{"formula": "pristine Cu(111)", "case": "reaction Mo(cht)(CO)3 → Mo(cht)(CO)2* + CO* (Mo(cht)(CO)3 = tricarbonyl(cycloheptatriene)molybdenum), 0.88 nm² cell", "xc": "RPBE//r2SCAN+rVV10", "remark": "r2SCAN+rVV10 missed its lab check on barriers; a higher saddle may lie on the way; the adsorbed molecule has a nearly broken bond", "activation barrier (from the adsorbed state) [eV]": 0.45}
{"formula": "otherwise clean Si(001)-2×1 with rebonded SB steps", "case": "reaction SiH2Cl* → SiH2* + Cl* (decomposition of an adsorbed fragment; the group's Cl moves to a surface Si atom that is three or more bonds from its site, and its Si atom bonds to a surface Si atom that is bonded to its site) at two neighbouring rebonded atoms at a step's foot (Si-SiH2Cl and Si-Cl), 4.73 nm² cell", "xc": "RPBE//r2SCAN+rVV10", "remark": "r2SCAN+rVV10 missed its lab check on barriers; a bare dimer is flat rather than buckled in some state; its electronic state is in doubt; the steps were kept buckled, though a level form with spins is lower in some methods", "activation barrier [eV]": 1.10, "reverse barrier [eV]": 1.26}
{"formula": "F-covered SiO2(0001) (α-quartz, 9.7 F/nm²)", "case": "etch step (*O)SiF3 + FNO(g) → *ONO + SiF4(g) (FNO breaking the last Si-O back bond; once the site has reacted with 1 HF), 1.44 nm² cell", "xc": "HSE06-D3(BJ)//r2SCAN+rVV10", "remark": "r2SCAN+rVV10 missed its lab check on barriers; a lower path may exist", "activation barrier (from the adsorbed state) [eV]": 1.22, "transition-state energy (relative to the separated reactants) [eV]": 1.07, "reverse barrier (from the adsorbed products) [eV]": 1.32, "overall barrier (largest rise from any state to a later one, desorption included) [eV]": 1.22}
{"formula": "(0001) surface of β-Si3N4 with 6.0 OH and 6.0 NH groups per square nanometre", "case": "reaction N-H* + Hf(OtBu)4 → N-Hf(OtBu)3* + tBuOH (Hf(OtBu)4 = tetrakis(tert-butoxo)hafnium), 1.50 nm² cell", "xc": "HSE06-D3(BJ)//r2SCAN+rVV10", "remark": "r2SCAN+rVV10 missed its lab check on barriers; a higher saddle may lie on the way; the slab has a lower form", "activation barrier (from the adsorbed state) [eV]": 1.70, "transition-state energy (relative to the separated reactants) [eV]": 0.62}
{"formula": "chlorine-covered germanium (001) 2×1 surface", "case": "reaction SiH3(g) + Cl* → SiH3Cl(g) (abstraction by a radical) at a surface Ge atom, 2.56 nm² cell", "xc": "r2SCAN+rVV10", "remark": "this method missed its lab check on barriers; no saddle was found; the barrier from the intact adsorbed state is unknown", "activation barrier (from the start of the path) [eV]": 0.00, "overall barrier (largest rise from any state to a later one, desorption included) [eV]": 0.28}
{"formula": "clean TiN(100)", "case": "reaction CoCp(CO)2 → Co(CO)2* + C5H5* (CoCp(CO)2 = dicarbonyl(cyclopentadienyl)cobalt), 1.16 nm² cell", "xc": "RPBE//r2SCAN+rVV10", "remark": "r2SCAN+rVV10 missed its lab check on barriers; a higher saddle may lie on the way; a lower path may exist; the adsorbed molecule has a nearly broken bond; the saddle may be that of another motion", "activation barrier (from the adsorbed state) [eV]": 1.31}
{"formula": "Cu2O(100) with 5.6 bridging OH per nm² (a model of copper's native oxide), carrying the product of Ru(EtCp)2 → C14H17Ru* + H* (by C-H scission, and then H2O leaves to the gas, taking the surface's OH with it)", "case": "reaction Ru(EtCp)(C7H8)* + H2 → RuH(C7H8)* + EtCpH, 1.43 nm² cell", "xc": "r2SCAN+rVV10", "remark": "not checked against measurements; the precursor's own reaction is doubtful; the reference surface relaxed to a lower form; the surface rearranged as it relaxed", "activation barrier (from the adsorbed state) [eV]": 1.85, "transition-state energy (relative to the separated reactants) [eV]": 1.75, "reaction energy (from the separated reactants to the adsorbed products) [eV]": 1.64, "reaction energy (from the separated reactants to the separated products) [eV]": 2.47, "desorption energy of the gaseous product [eV]": 0.83}
{"formula": "a-HfO2 with 6.7 F/nm²", "case": "ligand transfer F* + BCl3 → Cl* + BFCl2, which hands Cl to a top Hf atom (originally bonded to 5 F and 1 O), 1.19 nm² cell", "xc": "HSE06-D3(BJ)//r2SCAN+rVV10", "remark": "r2SCAN+rVV10 missed its lab check on barriers; a higher saddle may lie on the way; a lower path may exist; much of the barrier may be the way back from a partly reacted state; one patch of a glass that a learned potential made; the barrier may be largely the molecule's release from another site; the surface is metastable, as it has a lower form", "activation barrier (from the adsorbed state) [eV]": 1.31, "transition-state energy (relative to the separated reactants) [eV]": -0.11, "reverse barrier (from the adsorbed products) [eV]": 0.65}